Calculated properties

GGA-PBE gives Ge1 Pt3 Ru1 Si3 (Pm, No. 6) a mean distance d_avg of the 10 nearest atoms from the Ru site of 2.668 Å.